First-principles data

Q: What does optPBE-vdW give for a Ti-for-Al substitution (Ti_Al) in AlB2 in P6/mmm (1-in-24 replacement) (remark: doubtful)?
A: The energy of substitution is -2.52 eV.

Task: estimate the r2SCAN+SOC result for a Zn-for-Si substitution (Zn_Si) in MgLaRhSi2 in I-4m2 (1-in-10 replacement) (remark: doubtful: it includes the strain energy of another functional's geometry).
Answer: energy of substitution 1.24 eV

Task: estimate the r2SCAN+D3(BJ)-ATM result for As substituting for S (site 2 of 3) in Hf3Sn2S3Se7 in P3m1 (1 in 9).
Answer: energy of substitution 2.88 eV

Q: What does DFT-HSE06 give for Al substituting for Ga (site 1 of 3) in Sr2Ir3PtGa4 in P-4m2 (1 in 16)?
A: The energy of substitution is -0.40 eV.

Q: What does DFT-PBEsol give for Fe substituting for Cu in NbWMoCu in F-43m (1 in 8)?
A: The energy of substitution is -0.79 eV.

Task: estimate the DFT (LDA) result for a Pt-for-Sn substitution (Pt_Sn) in stannite-type Ag2ZnSnS4 (1-in-4 replacement) (remark: doubtful: it includes the strain energy of another functional's geometry).
Answer: energy of substitution 2.02 eV

Q: What does SevenNet-0 (machine-learned potential) give for Cl substituting for F (site 5 of 6) in AuAs2F12 in P-1 (1 in 24) (remark: doubtful: it includes the strain energy of another functional's geometry)?
A: The energy of substitution is 1.47 eV.

Task: estimate the optB88-vdW result for an Ir-for-Pt substitution (Ir_Pt) (next to 6 Pt and 6 Rh) in Rh5Pt7 in C2/m (1-in-21 replacement) (remark: doubtful: it includes the strain energy of another functional's geometry).
Answer: energy of substitution 0.07 eV

Q: What does vdW-DF3-opt1 give for a Cu-for-Nb substitution (Cu_Nb) in NbTe4 in C2/c (1-in-6 replacement)?
A: The energy of substitution is 2.68 eV.

Q: What does DFT-HSE06 give for Bi substituting for Si in thortveitite (Sc2Si2O7) in C2/m (1 in 8) (remark: doubtful: it includes the strain energy of another functional's geometry)?
A: The energy of substitution is 8.91 eV.

Task: estimate the DFT-PBEsol result for a Fe-for-Mo substitution (Fe_Mo) (next to 4 Mo, 1 Ta and 3 Ti) in Ti3TaMo8 in Immm (1-in-24 replacement).
Answer: energy of substitution 0.18 eV

Task: estimate the rVV10 result for Se substituting for Te in ZnSb2Te in R3m (1 in 7).
Answer: energy of substitution -0.37 eV

Task: estimate the DFT-r2SCAN result for a W-for-Ta substitution (W_Ta) (4-fold site) in ordered Ta5Ge2.5Si0.5 in F222 (1-in-20 replacement).
Answer: energy of substitution 0.98 eV

Task: estimate the DFT-PBEsol result for a Li-for-Au substitution (Li_Au) (10-fold site) in Au2CuSn in R3m (1-in-16 replacement).
Answer: energy of substitution -0.54 eV

Q: What does rVV10 give for a Cl-for-Se substitution (Cl_Se) (site 3 of 5) in Hf2Pt2Se5Te3 in Pm (1-in-10 replacement)?
A: The energy of substitution is -0.76 eV.

Task: estimate the DFT-r2SCAN result for an I-for-Se substitution (I_Se) (site 1 of 3) in ordered Mg0.4Cd0.6Se in I-4m2 (1-in-25 replacement).
Answer: energy of substitution 1.38 eV